crystal & symmetry & case & method & remark & E$_{surf}$ [J/m2] \\
\hline
(20$\bar{1}$) ordered Ge$_{2.75}$Si$_{0.25}$N$_4$ surface & Pm & - & r²SCAN & may be polar & 2.49 \\
HfZnAl2 & P4/mmm & (100) surface & r²SCAN & - & 1.82 \\